First-principles data

ωB97M-V//ωB97X-D3(BJ) gives the gas-phase reaction Ru(dmpd)2 + Si(NH2)4 → Ru(NHSi(NH2)3)(dmpd) + Hdmpd (second reactant: a molecular model of an amino group; surface modeled: silicon nitride; Hdmpd: 2,4-dimethyl-1,3-pentadiene, dmpd: 2,4-dimethylpentadienyl) a Eckart tunneling factor at the highest transition state (100 °C) of 1.3, a Eckart tunneling factor at the highest transition state (200 °C) of 1.2, a Eckart tunneling factor at the highest transition state (300 °C) of 1.1 and a Eckart tunneling factor at the highest transition state (400 °C) of 1.1.
ωB97M-V//ωB97X-D3(BJ) predicts that the gas-phase reaction HfCp2Cl2 + Si(OH)(NH2)3 → Hf(OSi(NH2)3)CpCl2 + CpH (second reactant: a molecular model of a silanol on nitride; surface modeled: silicon nitride) (remark: another of the model's groups binds in the highest saddle, which may lie too low) has a Eckart tunneling factor at the highest transition state (100 °C) of 2.1, a Eckart tunneling factor at the highest transition state (200 °C) of 1.6, a Eckart tunneling factor at the highest transition state (300 °C) of 1.4 and a Eckart tunneling factor at the highest transition state (400 °C) of 1.3.
ωB97M-V//ωB97X-D3(BJ) predicts that the reaction of NiCl$_2$ with SiH$_4$ to form Ni(SiH$_3$)Cl and HCl in the gas phase has a Eckart tunneling factor at the highest transition state (100 °C) of 1, a Eckart tunneling factor at the highest transition state (200 °C) of 1, a Eckart tunneling factor at the highest transition state (300 °C) of 1 and a Eckart tunneling factor at the highest transition state (400 °C) of 1.
ωB97M-V//ωB97X-D3(BJ) predicts that vapor-phase SiH$_4$ addition to MoOF$_4$ producing MoH(SiH$_3$O)F$_4$ has a Eckart tunneling factor at the highest transition state (100 °C) of 1.1, a Eckart tunneling factor at the highest transition state (200 °C) of 1.1, a Eckart tunneling factor at the highest transition state (300 °C) of 1 and a Eckart tunneling factor at the highest transition state (400 °C) of 1.
ωB97M-V//ωB97X-D3(BJ) gives the abstraction SiHCl$_3$(g) + NH$_2$(g) → SiCl$_3$(g) + NH$_3$(g) a Eckart tunneling factor at the highest transition state (100 °C) of 1.9, a Eckart tunneling factor at the highest transition state (200 °C) of 1.5, a Eckart tunneling factor at the highest transition state (300 °C) of 1.3 and a Eckart tunneling factor at the highest transition state (400 °C) of 1.2.
ωB97M-V//ωB97X-D3(BJ) gives the gas-phase abstraction WH2Cp2 + NH2 → WHCp2 + NH3 a Eckart tunneling factor at the highest transition state (100 °C) of 1, a Eckart tunneling factor at the highest transition state (200 °C) of 1, a Eckart tunneling factor at the highest transition state (300 °C) of 1 and a Eckart tunneling factor at the highest transition state (400 °C) of 1.
ωB97M-V//ωB97X-D3(BJ) gives the reaction of AlCl3 with SiHCl3 to form Al(SiCl3)Cl2 and HCl in the gas phase a Eckart tunneling factor at the highest transition state (100 °C) of 1.5, a Eckart tunneling factor at the highest transition state (200 °C) of 1.3, a Eckart tunneling factor at the highest transition state (300 °C) of 1.2 and a Eckart tunneling factor at the highest transition state (400 °C) of 1.1.
ωB97M-V//ωB97X-D3(BJ) gives the gas-phase reaction Rh(CH$_2$CHCH$_2$)(CO)$_2$ + HCl → RhCl(CO)$_2$ + CH$_3$CHCH$_2$ a Eckart tunneling factor at the highest transition state (100 °C) of 2.5, a Eckart tunneling factor at the highest transition state (200 °C) of 1.7, a Eckart tunneling factor at the highest transition state (300 °C) of 1.4 and a Eckart tunneling factor at the highest transition state (400 °C) of 1.3.
ωB97M-V//ωB97X-D3(BJ) predicts that the gas-phase reaction NH3 + SiCl(OSiH3)3 → HCl + Si(NH2)(OSiH3)3 (second reactant: a molecular model of a chloride; surface modeled: silica) has a Eckart tunneling factor at the highest transition state (100 °C) of 1, a Eckart tunneling factor at the highest transition state (200 °C) of 1, a Eckart tunneling factor at the highest transition state (300 °C) of 1 and a Eckart tunneling factor at the highest transition state (400 °C) of 1.
ωB97M-V//ωB97X-D3(BJ) predicts that the reaction of TaF$_5$ with SiHCl$_3$ to form Ta(SiCl$_3$)F$_4$ and HF in the gas phase has a Eckart tunneling factor at the highest transition state (100 °C) of 1, a Eckart tunneling factor at the highest transition state (200 °C) of 1, a Eckart tunneling factor at the highest transition state (300 °C) of 1 and a Eckart tunneling factor at the highest transition state (400 °C) of 1.
ωB97M-V//ωB97X-D3(BJ) gives the gas-phase abstraction reaction of H atoms with MoO$_2$Cl$_2$ to give MoO$_2$Cl and HCl a Eckart tunneling factor at the highest transition state (100 °C) of 1.1, a Eckart tunneling factor at the highest transition state (200 °C) of 1.1, a Eckart tunneling factor at the highest transition state (300 °C) of 1 and a Eckart tunneling factor at the highest transition state (400 °C) of 1.
ωB97M-V//ωB97X-D3(BJ) gives the metathesis reaction NbBr$_5$ + Si$_2$H$_6$ → NbHBr$_4$ + SiH$_3$SiH$_2$Br in the gas phase a Eckart tunneling factor at the highest transition state (100 °C) of 1, a Eckart tunneling factor at the highest transition state (200 °C) of 1, a Eckart tunneling factor at the highest transition state (300 °C) of 1 and a Eckart tunneling factor at the highest transition state (400 °C) of 1.